At the r2SCAN+rVV10 level, lithium on the gallium site (Li_{Ga}) in GaAlSb2 (P-4m2, tetragonal) (atomically ordered alloy) shows a Bader charge of the Li atom in charge state -2 of 0.84 e.